Calculated properties

He–Bi pair (neutral atoms, isolated), lowest electronic state found, relative to the separated-atom limit
functional: scalar-relativistic PBE0
remark: not checked against measurements; lacks spin-orbit coupling, which matters here
pair interaction energy at an interatomic distance of 0.6 Å: 176.2 eV
pair interaction energy at an interatomic distance of 0.7 Å: 109.5 eV
pair interaction energy at an interatomic distance of 0.8 Å: 69.93 eV
pair interaction energy at an interatomic distance of 0.9 Å: 45.18 eV
pair interaction energy at an interatomic distance of 1 Å: 29.46 eV
pair interaction energy at an interatomic distance of 1.1 Å: 19.44 eV

Be–Ar pair (neutral atoms, isolated), lowest electronic state found, relative to the separated-atom limit
functional: scalar-relativistic PBE0
remark: not checked against measurements
pair interaction energy at an interatomic distance of 2.2 Å: 0.809 eV
pair interaction energy at an interatomic distance of 2.4 Å: 0.519 eV
pair interaction energy at an interatomic distance of 2.6 Å: 0.322 eV
pair interaction energy at an interatomic distance of 2.8 Å: 0.191 eV
pair interaction energy at an interatomic distance of 3 Å: 0.108 eV
pair interaction energy at an interatomic distance of 3.25 Å: 0.048 eV

an isolated pair of neutral Ag and Sb atoms, lowest electronic state found, relative to the separate atoms
functional: scalar-relativistic PBE0
remark: not checked against measurements
pair interaction energy at an interatomic distance of 0.8 Å: 667.3 eV
pair interaction energy at an interatomic distance of 0.9 Å: 420.5 eV
pair interaction energy at an interatomic distance of 1 Å: 272.2 eV
pair interaction energy at an interatomic distance of 1.1 Å: 177.3 eV
pair interaction energy at an interatomic distance of 1.2 Å: 113.9 eV
pair interaction energy at an interatomic distance of 1.3 Å: 73.03 eV

Ru–Tl pair (neutral atoms, isolated), lowest electronic state found, relative to the separated-atom limit
functional: scalar-relativistic CCSD(T)
remark: not checked against measurements; lacks spin-orbit coupling, which matters here; less sure, as one determinant describes the pair poorly
pair interaction energy at an interatomic distance of 1.5 Å: 34.96 eV
pair interaction energy at an interatomic distance of 1.6 Å: 22.51 eV

He–Sn pair (neutral atoms, isolated), lowest electronic state found, relative to the separated-atom limit
functional: scalar-relativistic CCSD(T)
remark: not checked against measurements
pair interaction energy at an interatomic distance of 0.1 Å: 6729.2 eV
pair interaction energy at an interatomic distance of 0.125 Å: 4644.8 eV
pair interaction energy at an interatomic distance of 0.15 Å: 3383.1 eV
pair interaction energy at an interatomic distance of 0.2 Å: 2013.9 eV
pair interaction energy at an interatomic distance of 0.25 Å: 1306.3 eV
pair interaction energy at an interatomic distance of 0.3 Å: 877.6 eV

Li–B pair (neutral atoms, isolated), lowest electronic state found, relative to the separated-atom limit
functional: scalar-relativistic ωB97M-V
remark: not checked against measurements
pair interaction energy at an interatomic distance of 0.05 Å: 3294.0 eV
pair interaction energy at an interatomic distance of 0.07 Å: 2136.1 eV
pair interaction energy at an interatomic distance of 0.1 Å: 1313.7 eV
pair interaction energy at an interatomic distance of 0.125 Å: 954.2 eV
pair interaction energy at an interatomic distance of 0.15 Å: 726.6 eV
pair interaction energy at an interatomic distance of 0.2 Å: 457.8 eV

an isolated pair of neutral F and Tc atoms, lowest electronic state found, relative to the separate atoms
functional: scalar-relativistic ωB97M-V
remark: not checked against measurements
pair interaction energy at an interatomic distance of 0.5 Å: 779.1 eV
pair interaction energy at an interatomic distance of 0.6 Å: 424.2 eV
pair interaction energy at an interatomic distance of 0.7 Å: 231.6 eV
pair interaction energy at an interatomic distance of 0.8 Å: 130.3 eV
pair interaction energy at an interatomic distance of 0.9 Å: 75.54 eV
pair interaction energy at an interatomic distance of 1 Å: 44.38 eV

Ne–Tl pair (neutral atoms, isolated), lowest electronic state found, relative to the separated-atom limit
functional: scalar-relativistic r²SCAN
remark: not checked against measurements
pair interaction energy at an interatomic distance of 0.6 Å: 698.9 eV
pair interaction energy at an interatomic distance of 0.7 Å: 412.1 eV
pair interaction energy at an interatomic distance of 0.8 Å: 254.2 eV